WBeN2 (space group #186) by AFQMC on the volume (against r²SCAN) -> relative AFQMC correction to the equilibrium volume -0.7 %
Be4Si2BPN8 (space group #1) by AFQMC on the volume (against r²SCAN) -> relative AFQMC correction to the equilibrium volume 0.4 %